compound & symmetry & case & method & remark & result & expt. \\
\hline
GdRhSi & Pnma & - & DFT-r2SCAN & - & bulk modulus B$_0$ 123 GPa & - \\
NaSb4F13 & P1 & gap: HSE06, wavelength: 589, thickness: 500 & an independent-particle absorption spectrum (r2SCAN+D3, shifted to HSE06's gap) & - & calculated energy of the absorption threshold above the fundamental gap 0.31 eV; variation of the optical absorption onset with polarisation 0.02 eV; optical absorption coefficient α at 589 nm 0.00 per μm; photovoltaic efficiency limit for an absorber thickness of 500 nm 0.0 %; RI at 589 nm 1.67; Δn(589 nm) 0.075 & - \\
Rb$_2$SnC$_2$O$_6$ & R-3m, #166 & - & DFT-HSE06 & - & calculated energy band gap 4.03 eV & - \\
Mg$_2$NiO$_5$B & Pbam, #55 & - & r2SCAN+U & - & magnetic moment per atom 0.00 μB per atom & - \\
VOF & P21/c & - & DFT-r2SCAN & - & calculated energy band gap 1.70 eV & - \\
MnP$_2$O$_7$ & P2$_1$, #4 & - & r2SCAN+rVV10 & - & volumetric mass density 3.25 g cm⁻³; decomposition energy (negative if stable) 11 meV/atom; atomisation energy per atom 5.30 eV/atom & - \\
NbNiSn & F-43m & - & DFT-r2SCAN & - & formation enthalpy -0.19 eV/atom & - \\
yttrium copper oxide Y$_2$Cu$_3$O$_6$ & C2/m, #12 & - & DFT-r2SCAN & - & magnetic moment per atom 0.00 μB per atom & - \\
Cu$_2$K$_4$Sb$_3$Te$_8$ & C2/m, #12 & spin-unpolarized & DFT-r2SCAN & - & volumetric mass density 4.94 g cm⁻³; atomisation energy per atom 2.74 eV/atom; Fermi-level density of states 0.231 per eV per atom & - \\
magnesium manganese gallium germanide MgMn$_6$Ga$_2$Ge$_4$ & P6/mmm, #191 & - & DFT-r2SCAN & - & volumetric mass density 6.63 g cm⁻³; decomposition energy (negative if stable) 75 meV/atom; atomisation energy per atom 3.39 eV/atom; Fermi-level density of states 0.41 per eV per atom & - \\
magnesium iodide MgI$_2$ & Pbcn, #60 & - & r2SCAN+rVV10 & - & volumetric mass density 4.61 g cm⁻³; decomposition energy (negative if stable) 70 meV/atom; atomisation energy per atom 2.73 eV/atom & MgI2 (P-3m1): density 4.43 g/cm³ (298 K), cohesive energy 174.3 kcal/mol, or 2.519 eV per atom (298 K) \\
Co2FeAl & F-43m & - & DFT-r2SCAN & - & calculated energy band gap 0.00 eV & - \\
lutetium actinium oxide LuAcO$_3$ & Imma, #74 & - & DFT-HSE06 & - & calculated energy band gap 5.06 eV & - \\
α-PdCl$_2$ & - & - & HSE06+D3 & - & calculated energy band gap 2.39 eV & - \\
Ho-Au compound HoAu$_3$ & I4/mmm, #139 & - & DFT-PBE & 4f moments left out & magnetic moment per atom 0.00 μB per atom & - \\
CsTlSnTe3 & Cmcm & - & DFT-PBE & - & volumetric mass density 5.11 g cm⁻³; decomposition energy (negative if stable) 36 meV/atom; atomisation energy per atom 2.65 eV/atom; Fermi-level density of states 0.24 per eV per atom & - \\